Calculated properties

Crystal; Symmetry; Functional; Result
Sr2MgNi3Ge4; P-4m2; r2SCAN meta-GGA; "unscreened plasma energy of the conduction electrons 4.43 eV; minimum unscreened ħω_p over polarizations 3.34 eV; lowest-energy plasmon 14.27 eV; plasmonic FOM (−Re ε/Im ε) at 633 nm 0.59; opaque-surface solar absorptance α_sol 40 %; visible light transmittance of a 10 nm film 45 %"
Y3NiGa2Al3; P-62m; r2SCAN meta-GGA; "unscreened plasma energy of the conduction electrons 2.62 eV; minimum unscreened ħω_p over polarizations 2.34 eV; lowest-energy plasmon 14.43 eV; opaque-surface solar absorptance α_sol 46 %; visible light transmittance of a 10 nm film 23 %; hyperbolic window width 0.00 eV"
MgZrAgSn; Pmmm; r2SCAN meta-GGA; "unscreened plasma energy of the conduction electrons 4.38 eV; minimum unscreened ħω_p over polarizations 3.30 eV; lowest-energy plasmon 14.15 eV; opaque-surface solar absorptance α_sol 48 %; visible light transmittance of a 10 nm film 27 %; hyperbolic window width 0.00 eV"
Mo2Ni9Zn; P4/mmm; r2SCAN meta-GGA; "unscreened plasma energy of the conduction electrons 2.61 eV; minimum unscreened ħω_p over polarizations 2.12 eV; lowest-energy plasmon 13.48 eV; plasmonic FOM (−Re ε/Im ε) at 633 nm 0.15; opaque-surface solar absorptance α_sol 33 %; visible light transmittance of a 10 nm film 11 %"
RhPt4; I4/m; r2SCAN meta-GGA; "unscreened plasma energy of the conduction electrons 7.43 eV; plasmonic FOM (−Re ε/Im ε) at 633 nm 0.96; opaque-surface solar absorptance α_sol 20 %; visible light transmittance of a 10 nm film 15 %; hyperbolic window width 0.00 eV; average imaginary part of the interband relative permittivity (800–2500 nm) 60"
Sc3Ga5; Cmcm; r2SCAN meta-GGA; "unscreened plasma energy of the conduction electrons 3.55 eV; minimum unscreened ħω_p over polarizations 3.01 eV; lowest-energy plasmon 14.40 eV; plasmonic FOM (−Re ε/Im ε) at 633 nm 0.06; opaque-surface solar absorptance α_sol 40 %; visible light transmittance of a 10 nm film 24 %"
Sc8PtGa2; C2/m; r2SCAN meta-GGA; "unscreened plasma energy of the conduction electrons 1.76 eV; minimum unscreened ħω_p over polarizations 1.60 eV; lowest-energy plasmon 13.37 eV; plasmonic FOM (−Re ε/Im ε) at 633 nm 0.26; opaque-surface solar absorptance α_sol 44 %; visible light transmittance of a 10 nm film 32 %"
Mg4AuZn; I422; r2SCAN meta-GGA; "unscreened plasma energy of the conduction electrons 6.73 eV; lowest-energy plasmon 10.34 eV; plasmonic FOM (−Re ε/Im ε) at 633 nm 2.0; opaque-surface solar absorptance α_sol 16 %; visible light transmittance of a 10 nm film 26 %; hyperbolic window width 0.00 eV"
LaCrC; P4/nmm; r2SCAN+rVV10; "unscreened plasma energy of the conduction electrons 3.55 eV; minimum unscreened ħω_p over polarizations 1.79 eV; lowest-energy plasmon 11.50 eV; opaque-surface solar absorptance α_sol 50 %; visible light transmittance of a 10 nm film 27 %; hyperbolic window width 0.00 eV"
Cu2AgZn; Pmmn; r2SCAN meta-GGA; "unscreened plasma energy of the conduction electrons 8.46 eV; minimum unscreened ħω_p over polarizations 7.86 eV; plasmonic FOM (−Re ε/Im ε) at 633 nm 3.2; opaque-surface solar absorptance α_sol 17 %; visible light transmittance of a 10 nm film 41 %; hyperbolic window width 0.00 eV"
Y2Cu2Ga3; C2/m; r2SCAN meta-GGA; "unscreened plasma energy of the conduction electrons 3.75 eV; minimum unscreened ħω_p over polarizations 3.24 eV; lowest-energy plasmon 14.04 eV; plasmonic FOM (−Re ε/Im ε) at 633 nm 0.20; opaque-surface solar absorptance α_sol 41 %; visible light transmittance of a 10 nm film 27 %"
CaScIn; P63/mmc; r2SCAN meta-GGA; "unscreened plasma energy of the conduction electrons 1.66 eV; lowest-energy plasmon 3.99 eV; energy width of the transparent range above the plasmon 0.00 eV; plasmonic FOM (−Re ε/Im ε) at 633 nm 0.24; opaque-surface solar absorptance α_sol 43 %; visible light transmittance of a 10 nm film 33 %"
LaPtAgAl5; Imm2; r2SCAN meta-GGA; "unscreened plasma energy of the conduction electrons 4.52 eV; minimum unscreened ħω_p over polarizations 4.05 eV; lowest-energy plasmon 14.30 eV; opaque-surface solar absorptance α_sol 40 %; visible light transmittance of a 10 nm film 15 %; hyperbolic window width 0.00 eV"
Cu3Ni4ZrO12; Im-3; r2SCAN+U; "unscreened plasma energy of the conduction electrons 1.67 eV; opaque-surface solar absorptance α_sol 62 %; visible light transmittance of a 10 nm film 64 %; average imaginary part of the interband relative permittivity (800–2500 nm) 13"
Y5Mg2Ni2; Cmce; r2SCAN meta-GGA; "unscreened plasma energy of the conduction electrons 2.22 eV; minimum unscreened ħω_p over polarizations 1.83 eV; lowest-energy plasmon 12.06 eV; plasmonic FOM (−Re ε/Im ε) at 633 nm 0.30; opaque-surface solar absorptance α_sol 40 %; visible light transmittance of a 10 nm film 28 %"
Y3RhPd2; Cmmm; r2SCAN meta-GGA; "unscreened plasma energy of the conduction electrons 5.58 eV; minimum unscreened ħω_p over polarizations 5.49 eV; lowest-energy plasmon 11.18 eV; plasmonic FOM (−Re ε/Im ε) at 633 nm 0.59; opaque-surface solar absorptance α_sol 39 %; visible light transmittance of a 10 nm film 45 %"